crystal & case & method & remark & result \\
\hline
gaseous LaCl2(OSiMe3) & name: dichloro(trimethylsiloxo)lanthanum & G0W0@ωB97X-D3(BJ)//ωB97X-D3(BJ) & not checked against measurements & binding energy of occupied level 7 counted down from the HOMO, degenerate levels counted once 12.7 eV; binding energy of occupied level 8 counted down from the HOMO, degenerate levels counted once 13.7 eV; binding energy of occupied level 9 counted down from the HOMO, degenerate levels counted once 14.0 eV; binding energy of occupied level 10 counted down from the HOMO, degenerate levels counted once 14.5 eV; binding energy of occupied level 11 counted down from the HOMO, degenerate levels counted once 15.9 eV; binding energy of occupied level 12 counted down from the HOMO, degenerate levels counted once 22.1 eV \\
gaseous Mo(CO)2(N2) & name: dicarbonyl(dinitrogen)molybdenum & G0W0@ωB97X-D3(BJ)//ωB97X-D3(BJ) & not checked against measurements & binding energy of occupied level 7 counted down from the HOMO, degenerate levels counted once 15.2 eV; binding energy of occupied level 8 counted down from the HOMO, degenerate levels counted once 15.9 eV; binding energy of occupied level 9 counted down from the HOMO, degenerate levels counted once 17.7 eV; binding energy of occupied level 10 counted down from the HOMO, degenerate levels counted once 19.4 eV; binding energy of occupied level 11 counted down from the HOMO, degenerate levels counted once 33.1 eV; binding energy of occupied level 12 counted down from the HOMO, degenerate levels counted once 33.8 eV \\
gaseous RhBr(CO) & name: bromo(carbonyl)rhodium & G0W0@ωB97X-D3(BJ)//ωB97X-D3(BJ) & not checked against measurements & binding energy of occupied level 7 counted down from the HOMO, degenerate levels counted once 11.6 eV; binding energy of occupied level 8 counted down from the HOMO, degenerate levels counted once 11.7 eV; binding energy of occupied level 9 counted down from the HOMO, degenerate levels counted once 12.1 eV; binding energy of occupied level 10 counted down from the HOMO, degenerate levels counted once 12.5 eV; binding energy of occupied level 11 counted down from the HOMO, degenerate levels counted once 17.1 eV; binding energy of occupied level 12 counted down from the HOMO, degenerate levels counted once 20.2 eV \\
gaseous SiH3(SH) & name: (sulfanyl)silane & G0W0@ωB97X-D3(BJ)//ωB97X-D3(BJ) & not checked against measurements & binding energy of occupied level 7 counted down from the HOMO, degenerate levels counted once 23.1 eV \\